Q: What does rev-vdW-DF2 give for an ordered monolayer of the phosphonic acid C6H7O3P (R-PO(OH)2 → RPO3H* + H*, R = phenyl, H* on a surface anion) on bare tetragonal SrTiO3(001), TiO2-ended (Γ = 4.95 molecules nm⁻², 3/cell) (remark: not every molecule is bonded to the surface; protons moved, so the layer isn't quite the equation's product)?
A: The average number of bonds formed with the substrate is 1.33 per molecule and the mean bonding distance between oxygen in the molecule and titanium in the surface is 2.06 Å.